ZrO2: monoclinic ZrO2 with 2 N and 3 H added, in charge state +1, structure 8343ca by DFT (r2SCAN) => E − E_initial -1.44 eV
Rb3TlNb4N8 (space group P2_12_12_1) by DFT (r2SCAN) => magnetic moment per atom 0.00 Bohr magnetons per atom
NaCu3Ge2O6 (space group C2/m) by DFT (r2SCAN) => volume 11.1 Å^3/atom
diplatinum silicide(110) surface (space group Fm-3m) by DFT (PBE) => surface energy 1.25 J/m^2
ordered Rb0.5Na0.5Pd2P2 (space group Amm2) by DFT (r2SCAN) => calculated band gap 0.00 eV
SmCo2Ni2Sb (space group Cmmm) by DFT (r2SCAN) => volume 16.0 Å^3/atom
Y2ScPd (space group Pnma) by DFT (PBE) => density ρ 5.28 g cm⁻³, signed distance to the hull of all other phases (positive above) 33 meV per atom, energy of cohesion 4.50 eV/atom, N(EF) 1.13 per eV per atom
hafnium ditelluride (space group P6_3mc) by r2SCAN+D4 => volume 32.0 Å^3/atom
CaScPt (space group I4/mmm), interstitial hydrogen atom by DFT (r2SCAN) => H binding energy (one added atom) 0.75 eV, volume change on inserting one H atom -1.3 Å³, difference in total cell magnetic moment (with minus without one interstitial H atom) 0.00 μ_B
BeCd3 (space group P6_3/mmc) by DFT (r2SCAN) => magnetic moment per atom 0.00 Bohr magnetons per atom
GaSb, doped with 10^19.3 cm⁻³ Cd and 10^18.3 cm⁻³ Se, grown at 400 °C with anion share 0 by HSE (33% exact exchange) with PBEsol spin-orbit shift => acceptor ionization energy EA 0.0128 eV
Th16As2O29 (space group I-42m) by DFT (r2SCAN) => formation energy per atom -3.85 eV/atom
Rb2Sn2O3 (space group I2_13) by DFT (r2SCAN) => formation energy per atom -1.57 eV/atom
Na2Ca2Eu (space group P-3m1) by r2SCAN+rVV10 => density ρ 2.25 g cm⁻³, signed distance to the hull of all other phases (positive above) 33 meV per atom, energy of cohesion 1.79 eV/atom, N(EF) 0.91 per eV per atom
Si: silicon with 2 B and 1 Pt added, and 1 Si removed, in charge state −2, structure 6138f1 by PBEsol => E − E_initial -0.94 eV
scheelite zirconium germanate by DFT (r2SCAN) => electronic contribution to the dielectric constant from r2SCAN 4.53